Calculated properties

Crystal  Symmetry  System  Method  Remark  Result
In-Ga-Zn oxide (amorphous, 1:2:1 metal atomic ratio)  -  O atom (bonded to 1 In, 1 Ga and 1 Zn; 2.90 Å from the defect) at an O vacancy with one H 3.9 Å away (charge -1; as H on metal; the missing O was bonded to 2 Ga and 1 Zn; the metals nearest to the vacant site are Ga at 1.3 Å, Ga at 2.1 Å, In at 2.1 Å, Ga at 3.3 Å and Ga at 3.4 Å)  DFT-r2SCAN  not checked against measurements; a learned potential made the glass; metals trap two of the electrons, and in HSE06 such forms are almost never as stable as charge +1; without the cell's charged background, about 0.2 eV higher per unit of positive charge; with the core hole its sign may differ  O 1s binding energy shift in the initial-state approximation, relative to the O mean in the pristine film 0.21 eV; initial-state ΔBE(O 1s) vs. the same atom without the defect -0.15 eV
Sc-Al compound ScAl  No. 221  Y diffusion via vacancies, starting from Y on Al's site and a vacancy of Al, whose lowest pair has Y moved to Sc's site, rich limits set by the pure elements or spontaneous vacancies, ignoring other compounds  DFT-r2SCAN  this method missed its lab check; the whole cell distorts, so it may depend on the cell's size; an upper bound; diffusion in real samples may be far faster  activation energy for diffusion including vacancy formation in the scandium-rich limit 2.98 eV; activation energy for diffusion including vacancy formation in the aluminum-rich limit 3.96 eV
a free-standing (011) film of 8 cation layers cut from antipolar orthorhombic (Pbca) Hf0.5Zr0.5O2  -  indexed on a 10.0 × 5.2 × 5.1 Å cell, Hf and Zr in alternate planes, with 3 H2O taken up on each face per 73 Å² cell  one-shot HSE06 on r2SCAN+rVV10 orbitals and geometries  this method missed its lab check; sensitive to the arrangement of H; the k-mesh can miss a band edge  ionisation potential from the bulk valence band maximum at the higher-vacuum-level face 7.61 eV; IP (bulk VBM, lower-vacuum-level side) 7.50 eV
Mn-decorated Σ5 (310)[001] symmetric tilt GB in face-centred cubic Ir  -  substituting for Ir, 1.07 solute atoms per nm²  DFT (LDA)  -  moment on the Mn solute atom 3.36 μ_B
a single Al adatom on bare InAs(110)  -  -  DFT-PBEsol  the same calculation in r2SCAN+rVV10 missed its lab check on barriers; the adatom is metastable, as it's lower once it enters or rearranges the surface  hopping diffusion barrier E_hop along the lowest-barrier direction 0.534 eV; adatom migration barrier for hopping in the second most favorable direction 0.886 eV
α-cristobalite SiO2(101) with 4.9 single silanols per nm²  -  band of the antisymmetric W-F stretch of F bonded to W (mixed with the motion of the slab's own bonds; the higher in wavenumber of 2 such; 2 modes per cell) at the reacting site after the step O-SiMe3* + WF6 → O-WF5* + SiMe3F (earlier: SiMe3(NMe2) binds at O-H and loses NMe2 as HNMe2), 1.6 nm² cell  r2SCAN+rVV10  such values missed their lab check in r2SCAN+rVV10; the product may have lower forms; less sure, as it couples to atoms that were held  lowest harmonic frequency in the band 670 1/cm; ν̃_harm of the band's highest-wavenumber component 693 1/cm; harmonic frequency (E ⊥ surface) 675 1/cm; harmonic wavenumber ν̃ probed by an in-plane electric field 681 1/cm
CHCCHC* on Al/Cu-terminated θ-CuAl2(101)  -  -  rev-vdW-DF2  -  minimum bond length from adsorbed-species carbon to surface aluminum 2.02 Å; minimum bond length from adsorbed-species carbon to surface copper 2.08 Å; longest C-C bond length in the adsorbate 1.49 Å; C–H bond length in the adsorbate 1.10 Å
low-density a-InGaZnO4 (ρ = 5.24 g/cm³)  -  Ga atom (neighbours O at 1.80 and 1.83 Å; H at 1.90 Å; nearest metal Zn at 2.83 Å; 1.9 Å from the defect) with the most spin in its sphere at an O vacancy holding one H (charge 0; as H on metal; the missing O was bonded to 2 Ga and 1 Zn; nearest metals Ga at 2.1 Å, Ga at 2.5 Å, Zn at 2.7 Å, Ga at 3.4 Å and In at 3.4 Å)  DFT-r2SCAN  a learned potential made the glass; this form is never the stable one in HSE06  l = 0 component of the spin population in the atom's PAW augmentation sphere 0.170 electrons; p component of the local spin magnetization in the PAW sphere 0.124 electrons; net spin of d character in the atom's projector augmented-wave sphere 0.004 electrons
lone Cu ad-atom on Al(111)  -  -  RPBE  the same calculation in r2SCAN+rVV10 missed its lab check on barriers  hopping diffusion barrier E_hop along the lowest-barrier direction 0.043 eV
3R-molybdenum disulfide  -  C substituting for S, on the 3a site with 3 Mo neighbours at a mean 2.40 Å  DD-RSH-CAM  -  FWHM at room temperature of the luminescence from hole capture by a centre of charge -1 0.23 eV
β-silicon carbide  -  Cu substituting for Si, net spin 3 μB at charge 0 and 2 μB at charge -1  DFT-HSE06  the spin is unsure; such energies were too low in their lab check  vertical photoluminescence energy for electron capture at charge 0 0.60 eV; Franck-Condon photoionization energy for electron release from charge -1 1.13 eV; vertical emission energy for radiative capture of a hole by the defect in charge state -1 1.09 eV; vertical photoionisation energy for hole release from charge state 0 1.62 eV
Pt(111)-(2×2)-O (θ = 1/4, fcc sites)  -  C atom (in C8H10O2Ru; bonded to O and Ru, and to Pt of the surface; one of 2 alike) of the adsorbed product of the step Ru(dmbd)(CO)3 → Ru(dmbd)(CO)2* + CO* (dmbd = 2,3-dimethylbutadiene), coverage 0.94 per nm²  r2SCAN ΔSCF on r2SCAN+rVV10 geometries  its lab check passed, but had no case like this; the program warned about the relaxation's electronic state; the product may have lower forms  binding energy of the C 1s photoemission line (zero at the Fermi level, calibrated using one measured line) 285.61 eV